Simulation summary

PBE run on (11-20) ordered CdS0.5Se0.5 surface [P3m1], 6.4 Å thick finished: average nearest-neighbour interatomic distance = 2.546 Å, slab thickness between the outermost nuclei = 4.726 Å, minimum interatomic distance = 2.480 Å
PBE run on Ga2NAs [R3m], (11-20) surface, 7.3 Å film finished: average nearest-neighbour interatomic distance = 2.066 Å, slab thickness between the outermost nuclei = 6.691 Å, minimum interatomic distance = 1.904 Å
PBEsol run on SnGeO4, (100) film, about 10 Å thick ({110} on the underlying tetragonal axes), with S for the outermost O finished: average nearest-neighbour interatomic distance = 1.990 Å, height difference Δz between the highest and lowest atoms = 10.48 Å, distance from a substituent to the closest unsubstituted atom of the slab = 2.422 Å
PBE+D3(BJ) run on AuScSSe [P3m1], sheet, 2 layers finished: average nearest-neighbour interatomic distance = 2.474 Å, height difference Δz between the highest and lowest atoms = 9.861 Å, average interlayer spacing = 6.370 Å
PBEsol run on (11-20) Pb3S2Se surface [P-3m1], 4.2 Å thick finished: average nearest-neighbour interatomic distance = 2.714 Å, slab thickness between the outermost nuclei = 2.079 Å, minimum interatomic distance = 2.692 Å
r²SCAN run on TaSnSeS3, two-dimensional crystal finished: average nearest-neighbour interatomic distance = 2.515 Å, height difference Δz between the highest and lowest atoms = 3.205 Å, a = 7.127 Å, b-axis lattice constant = 13.13 Å, S–neighbour distance averaged over the 3 closest atoms = 2.547 Å, Se–neighbour distance averaged over the 3 closest atoms = 2.664 Å
r²SCAN run on (11-20) ordered Mg0.2Zn0.8S surface [R3m], 3.9 Å thick finished: average nearest-neighbour interatomic distance = 2.256 Å, slab thickness between the outermost nuclei = 2.298 Å, minimum interatomic distance = 2.240 Å
r²SCAN run on (1 1 1) Ba surface [Fm-3m], 10.7 Å thick finished: average nearest-neighbour interatomic distance = 4.472 Å, slab thickness between the outermost nuclei = 7.228 Å, minimum interatomic distance = 4.472 Å